Task: estimate the r2SCAN with HSE06 band edges result for Cl on O's site in Mg3TeO6 [R-3] (site 18f at 0.03 0.2 0.4, in the growth that favours it most).
Answer: defect formation enthalpy with the Fermi energy at midgap 2.09 eV